Computed values

| compound | case | theory | remark | log10(equilibrium coverage) of the molecularly adsorbed species at 250 °C, as a fraction of sites and with reactions neglected |
|---|---|---|---|---|
| clean (100)-oriented TiN surface | Mo(CO)6 adsorbed on a full inhibitor layer of benzenethiol (bound by PhSH → C6H5S* + ½ H2; 2.8 per nm²), less one molecule per cell,, 10 Pa gas pressure, 1.78 nm² cell | transition-state theory on rev-vdW-DF2//r²SCAN+rVV10 | not checked against measurements; its electronic state is in doubt; with estimated vibrations | -7.1 |
| aminated monoclinic HfO₂(001) with 3.8 × 10¹⁴ cm⁻² bridging NH₂ and 3.8 × 10¹⁴ cm⁻² bridging OH | Mo(CO)6 adsorbed, 10 Pa gas pressure, 1.06 nm² cell | transition-state theory on rev-vdW-DF2//r²SCAN+rVV10 | not checked against measurements; the slab has a lower form | -9.7 |
| bare W(110) | Mo(C6H6)2 adsorbed on a full inhibitor layer of aniline (bound by aniline → C6H6N* + ½ H2; 2.7 per nm²), less one molecule per cell,, 1.48 nm² cell, gas at 10 Pa | transition-state theory on rev-vdW-DF2//r²SCAN+rVV10 | not checked against measurements; a structure isn't fully relaxed; with estimated vibrations | -3.1 |
| α-cristobalite SiO2(101) with 4.9 single silanols per nm² | methoxo(methyl)bis(methylcyclopentadienyl)hafnium adsorbed, 1.63 nm² cell, gas at 10 Pa | transition-state theory on HSE06-D3(BJ)//r²SCAN+rVV10 | not checked against measurements | -4.7 |